an Rh monomer at a B step, the kind with triangular microfacets, on Rh(111) was studied in transition-state theory on r2SCAN+rVV10 with PBEsol's prefactor (remark: this method missed its lab check on barriers; the slab's magnetism may be an artefact), where its rate constant k(25 °C) per path for descent of the step by hopping equals 380 s⁻¹, its rate constant k(100 °C) per path for descent of the step by hopping equals 33000 s⁻¹, its rate constant k(250 °C) per path for descent of the step by hopping equals 5.4e+06 s⁻¹ and its rate constant k(400 °C) per path for descent of the step by hopping equals 9.1e+07 s⁻¹.
Within transition-state theory on PBEsol, a single Cu adatom at a close-packed step, with W in every second site of its edge, of Cu(100) (remark: the same calculation in r2SCAN+rVV10 missed its lab check on barriers; the added element's arrangement is assumed) is found to have a rate constant k(25 °C) per path for descent of the step by hopping of 20 s⁻¹, a rate constant k(100 °C) per path for descent of the step by hopping of 3600 s⁻¹, a rate constant k(250 °C) per path for descent of the step by hopping of 1.4e+06 s⁻¹ and a rate constant k(400 °C) per path for descent of the step by hopping of 3.7e+07 s⁻¹.
a lone iridium adatom at an A step on Ir(111) whose edge has magnesium in every second site was studied in transition-state theory on r2SCAN+rVV10 (remark: this method missed its lab check on barriers; the adatom is metastable, as it's lower once it enters or rearranges the surface; the added element's arrangement is assumed), where its rate constant k(25 °C) per path for descent of the step by hopping equals 6.9e-08 s⁻¹, its rate constant k(100 °C) per path for descent of the step by hopping equals 0.00058 s⁻¹, its rate constant k(250 °C) per path for descent of the step by hopping equals 17 s⁻¹ and its rate constant k(400 °C) per path for descent of the step by hopping equals 5200 s⁻¹.